{"formula": "C13H13N3O2", "sg": "P21", "xc": "r2SCAN+rVV10", "distance to the convex hull [meV/atom]": 164, "cohesive energy per atom [eV per atom]": 5.05, "density ρ [g cm⁻³]": 1.36}
{"formula": "Sr₂Cu₂TeO₆Br₂", "sg": "P2₁/c", "xc": "r2SCAN meta-GGA", "elastic constant C44 [GPa]": 44.4, "elastic constant C55 [GPa]": 16.4, "elastic constant C66 [GPa]": 26.3, "elastic constant C15 [GPa]": -2.8, "elastic constant C25 [GPa]": 0.2, "elastic constant C35 [GPa]": 5.3}
{"formula": "SrCuTe2Se4", "sg": "I-42m", "xc": "r2SCAN+rVV10", "DOS at EF with SOC [per eV per atom]": 0.38}
{"formula": "RbNp(PO4)2", "sg": "C2/m", "xc": "r2SCAN+U", "magnitude of the Np spin magnetic moment with spin-orbit coupling [μ_B]": 1.69, "spin contribution to the total magnetic moment with SOC [μB per formula unit]": 1.87}
{"formula": "YIn(BO3)2", "sg": "R-3", "xc": "r2SCAN meta-GGA", "bulk-to-shear modulus ratio": 2.40, "longitudinal wave velocity [km/s]": 7.22, "transverse sound velocity [km/s]": 3.74, "Debye velocity [km/s]": 4.19, "Debye characteristic temperature [K]": 557, "minimal lattice thermal conductivity (k_min) [W/m·K]": 1.6}
{"formula": "Li₂USn₃Se₆", "sg": "C2/m", "xc": "r2SCAN+rVV10", "principal component of the electric field gradient at the lithium site [×10²¹ V/m²]": -0.021, "Li quadrupolar asymmetry parameter ηQ": 0.14, "absolute value of the nuclear quadrupole coupling constant of lithium [MHz]": 0.021, "highest Li NQR frequency [MHz]": 0.010}
{"formula": "C12H26S2", "sg": "P-1", "xc": "r2SCAN+rVV10", "elastic constant C24 [GPa]": 6.8, "elastic constant C25 [GPa]": -5.1, "elastic constant C26 [GPa]": -3.0, "elastic constant C34 [GPa]": 15.5, "elastic constant C35 [GPa]": -11.8, "elastic constant C36 [GPa]": -7.4}
{"formula": "Ag4Zn3Ga4", "sg": "Pmmm", "xc": "r2SCAN meta-GGA", "optical absorption per unit volume of a small spherical particle in water between 400 and 700 nm [μm²/μm³]": 9.2, "optical absorption per unit volume of a small spherical particle in water between 700 and 1350 nm [μm²/μm³]": 1.8}
{"formula": "C₁₆H₁₈FNO₂", "sg": "C2", "xc": "r2SCAN+rVV10", "electron band mass [m_0]": 16.00}
{"formula": "Hf₂Ni₃Si₄", "sg": "Cmce", "xc": "r2SCAN meta-GGA", "DOS at EF with SOC [per eV per atom]": 0.33, "E_coh (SOC) [eV per atom]": 5.68}
{"formula": "FeCo₃Ga₂", "sg": "P3̄m1", "xc": "r2SCAN meta-GGA", "magnetic moment per atom [Bohr magnetons per atom]": 0.0}
{"formula": "Rb₃PbZn₂F₉", "sg": "P3̄m1", "xc": "r2SCAN meta-GGA", "⟨V_Bader⟩(Rb) [Å^3]": 24.3, "⟨V_Bader⟩(Pb) [Å^3]": 20.1, "⟨V_Bader⟩(Zn) [Å^3]": 8.6, "⟨V_Bader⟩(F) [Å^3]": 14.7}